Compound & Symmetry & System & Theory & Remark & Calculated band gap at 12.5% tensile strain [eV] & Calculated band gap at 15% tensile strain [eV] & Calculated band gap at 17.5% tensile strain [eV] & Calculated band gap at 20% tensile strain [eV] & Calculated band gap at 22.5% tensile strain [eV] & Calculated band gap at 25% tensile strain [eV] \\
\hline
gallium antimonide & F-43m & [100] tensile test at a constant confining pressure of 4 GPa, other stresses relaxed, stress and strain measured from the hydrostatically compressed state & r²SCAN & on a k-mesh that may miss the band edges & 0.00 & 0.00 & 0.00 & 0.00 & 0.00 & 0.00 \\